| compound | symmetry | system | experimental value | theory | remark | result |
|---|---|---|---|---|---|---|
| GaInPSb | R3m | - | - | DFT-PBE | - | D(E) averaged from about 0.2 eV below to about 0.2 eV above EF 0.147 states/eV per atom |
| SnGeSSe | Pmc2_1 | freestanding sheet, 1 layer | - | rev-vdW-DF2 | - | theoretical band gap 1.06 eV |
| gamma-MoC | - | (11-20) facet, 10.1 Å film | MoC (phase not stated): work function = 3.8 eV | DFT-PBEsol | - | electron work function 4.31 eV |
| zinc indium sulfide (ZnIn2S4) | - | freestanding sheet | - | PW91 | - | theoretical HOMO-LUMO gap 0.000 eV |
| InAl3O6 | R3 | neutral Al-on-In antisite, 40-atom cell, from the pure elements | - | PET-OMat-S (machine-learned potential) | - | defect formation energy -3.52 eV |
| silver thallium selenide (AgTlSe) | Pnma | (010) facet, 4.6 Å film | - | DFT (LDA) | doubtful: it includes the strain energy of another functional's geometry | specific surface energy 0.38 J m⁻² |
| scandium aluminum indium nitride (Sc3Al2InN6) | Cm | - | - | PET-MAD-S 1.6+D3(BJ) (machine-learned potential) | - | ΔEf -1.56 eV atom⁻¹ |
| yttrium scandium nitride (YScN2) | Pmmn | neutral vacant N site (Va_N) (next to 4 Sc and 2 Y), 32-atom cell, from the pure elements | - | DFT-PBE | doubtful: it includes the strain energy of another functional's geometry | defect formation energy 3.36 eV |
| K | - | (0001) thin film, about 8 Å thick, with Na for the outermost K | - | DFT-PBEsol | - | D(E) averaged from about 0.2 eV below to about 0.2 eV above EF 0.811 states/eV per atom |
| Ga2AlPAs2 | P3m1 | - | - | DFT-r2SCAN | - | me* 0.10 m_0 |
| brizziite (NaSbO3) | - | - | - | DFT-PBE | - | ΔEf -1.65 eV atom⁻¹ |
| intermetallic Ru2NiCu | R-3m | - | - | PET-OMat-S (machine-learned potential) | - | C44 91.06 GPa; ν (Hill average) 0.295; longitudinal wave velocity of the polycrystalline aggregate 5.813 km s⁻¹; shear sound speed (polycrystalline) 3.133 km s⁻¹; ΘD (elastic) 445.6 K |
| Sn2Si5Ge | P3m1 | In incorporated on the Ge sublattice (In_Ge), 1 in 4 | - | DFT-PBE | - | unit-cell edge length a 4.102 Å; cell parameter along the c axis 13.60 Å; avg. dopant–NN distance (4 neighbors) 2.567 Å; change in average atomic volume 1.273 % |
| Ga2CO | P3m1 | (11-20) surface, 6.6 Å film | - | MACE-MPA-0 (machine-learned potential) | - | specific surface energy 0.78 J m⁻² |
| alpha-PtO2 | P-3m1 | sheet, 4 layers | - | DFT-r2SCAN | - | IP 7.24 eV |
| Ga6Al2In4As3Sb9 | Cm | - | - | DFT-r2SCAN | - | mixing energy relative to Ga2Al2AsSb3 and Ga2In2AsSb3 in the R3m structure -2.286 meV atom⁻¹ |